First-principles data

We ran r2SCAN+rVV10 on the reaction O-AlMe(OiPr)* + NH2 → O-AlMe(OCMe2)* + NH3 (hydrogen abstraction by a radical; following O-H* + AlMe2(OiPr) → O-AlMe(OiPr)* + CH4; the grafted Al is bonded to one O and one OH of the surface) on α-cristobalite SiO2(101) slab with 4.9 single Si–OH groups per square nanometer of surface (in-plane supercell area of 1.63 nm²) (remark: not checked against measurements; no other adsorption site was searched) and found that its adsorption energy before reaction (negative if bound) is -0.82 eV.